First-principles data

Q: What does SevenNet-0 (machine-learned potential) give for Na6SbBi (#187) (at the lattice parameters of Na6AsBi)?
A: The Hill shear modulus is 7.93 GPa, the Young's modulus E in the Hill approximation is 21.19 GPa, the elastic stiffness coefficient c11 is 33.82 GPa, the elastic stiffness coefficient c12 is 19.75 GPa, the elastic stiffness coefficient c13 is 12.22 GPa and the elastic stiffness coefficient c33 is 39.04 GPa.

Task: estimate the r2SCAN meta-GGA result for Hf2Nb3N5 (R-3m) (at 20 GPa).
Answer: volume per atom 10.5 Å^3/atom